DFT results

Al2CuAu6 (#69), Ge substituting for Al, site fraction 1/6 / SOGGA / density of states within about 0.4 eV of the Fermi level 0.308 states/eV per atom
PtSSe (#156), P substituting for S (site 3 of 4), 8.33% P substitution / rev-vdW-DF2 / density of states within about 0.4 eV of the Fermi level 0.206 states/eV per atom
Sn2SeSTe2 (#6) / HSEsol / density of states within about 0.4 eV of the Fermi level 0.174 states/eV per atom
SnHfTe4 (#156), In substituting for Sn, site fraction 1/4 / v2-sregTM / density of states within about 0.4 eV of the Fermi level 0.341 states/eV per atom
Pd2GdO4 (#88), neutral B at an interstitial site, 28 atoms per supercell / BEEF-vdW / density of states within about 0.4 eV of the Fermi level 0.195 states/eV per atom / spin polarisation near the Fermi level 1.79 % / net spin moment of the cell 27.98 μB / largest spin moment on one atom 6.751 μB
C49 HfSi2 (Cmcm) / r²SCAN / density of states within about 0.4 eV of the Fermi level 0.253 states/eV per atom
h-Al2Ti, As substituting for Al (site 3 of 3), site fraction 1/24 / r²SCAN / density of states within about 0.4 eV of the Fermi level 0.435 states/eV per atom
MnAsS4, two-dimensional structure / HISS / density of states within about 0.4 eV of the Fermi level 0.182 states/eV per atom / spin polarisation near the Fermi level 6.07 % / largest spin moment on one atom 3.342 μB
L12 Ni3Sn (Pm-3m), W substituting for Sn, 1 in 8 / PBEsol / density of states within about 0.4 eV of the Fermi level 0.571 states/eV per atom
Zr2Ge (P31m), neutral Zr vacancy (11-fold site), 27-atom cell / MS0 / density of states within about 0.4 eV of the Fermi level 0.768 states/eV per atom
ErFe2Si2 (I4/mmm) / TM / density of states within about 0.4 eV of the Fermi level 1.430 states/eV per atom / spin polarisation near the Fermi level -66.44 % / largest spin moment on one atom 2.653 μB
Zn4PdPt3Ba2 (#115), neutral Zn vacancy (site 2 of 3), 30 atoms per supercell / rMS-RPBEl / density of states within about 0.4 eV of the Fermi level 0.311 states/eV per atom
WAl5 (P6322), In substituting for W, 1 in 8 / HSE06 / density of states within about 0.4 eV of the Fermi level 0.231 states/eV per atom
TiNb3C2Ge2 (#156), neutral native Ti interstitial, 32 atoms per supercell / r2SCAN+SOC / density of states within about 0.4 eV of the Fermi level 0.420 states/eV per atom
VTi5N3 (#65) / AM05 / density of states within about 0.4 eV of the Fermi level 0.547 states/eV per atom
RuZrSb (#216), Pb substituting for Sb, 25% Pb substitution / PBEsol / density of states within about 0.4 eV of the Fermi level 1.137 states/eV per atom
Pd4V3 (#191) / r2SCAN-L / density of states within about 0.4 eV of the Fermi level 0.926 states/eV per atom
RhSr3N3 (#176), neutral native Sr interstitial, 28 atoms per supercell / vdW-DF-cx / density of states within about 0.4 eV of the Fermi level 0.627 states/eV per atom
Ag5Pt3 (#65) / PBEsol / density of states within about 0.4 eV of the Fermi level 0.545 states/eV per atom / shear modulus (Hill average) 44.59 GPa / Young's modulus (Hill average) 123.0 GPa / Poisson's ratio (Hill average) 0.379 / longitudinal speed of sound in a polycrystal 3.953 km/s / transverse speed of sound in a polycrystal 1.743 km/s
AgCsCl3 (#139) / AM05 (remark: doubtful) / density of states within about 0.4 eV of the Fermi level 0.236 states/eV per atom
Sr7Ba2 (#164), neutral native Ba interstitial, 36 atoms per supercell / PBEsol / density of states within about 0.4 eV of the Fermi level 1.364 states/eV per atom
Mo6Ta5Zr (#12), neutral Ta vacancy (site 2 of 3), 24 atoms per supercell / r²SCAN / density of states within about 0.4 eV of the Fermi level 0.928 states/eV per atom
Rh3W (#194), In substituting for W, site fraction 1/6 / HSE06 (remark: doubtful: the average over energy may be far from the value at the Fermi level itself, and can even change the other way) / density of states within about 0.4 eV of the Fermi level 0.523 states/eV per atom
HfRh4Zn2Si (P4/mmm) / optPBE-vdW / density of states within about 0.4 eV of the Fermi level 0.249 states/eV per atom